methylated amorphous SiO2 with 2.8 Si-CH3/nm² and 1.4 OH/nm² (model of SiOCH), inhibitor layer of (3-aminopropyl)triethoxysilane (bound by APTES + H* → SiC7H18NO2* + C2H6O), 1.45 nm² periodic slab model by ωB97M-V//r2SCAN+rVV10 (remark: r2SCAN+rVV10 missed its lab check on layers' densities and losses; another form might fill its gaps; one patch of a glass that a learned potential made; the slab may have a lower form; this layer may not form) -> saturation coverage (until sites run out or further molecules gain over 0.6 eV less than the first) 0.7 molecules per nm²
amorphous HfO2 surface with an OH density of 6.7 nm⁻², inhibitor layer of benzaldehyde (bound by benzaldehyde → benzaldehyde*), 1.19 nm² periodic slab model by HSE06-D3(BJ)//r2SCAN+rVV10 (remark: r2SCAN+rVV10 missed its lab check on layers' densities and losses; one more molecule would fit; one patch of a glass that a learned potential made; this layer may not form) -> saturation coverage (until sites run out or further molecules gain over 0.5 eV less than the first) 0.8 molecules per nm²
bare (0001) face of ruthenium, inhibitor layer of isopropanol (bound by iPrOH → C3H7O* + ½ H2), 1.57 nm² periodic slab model by RPBE//r2SCAN+rVV10 (remark: r2SCAN+rVV10 missed its lab check on layers' densities and losses) -> saturation coverage (until sites run out or further molecules gain over 0.8 eV less than the first) 3.2 molecules per nm²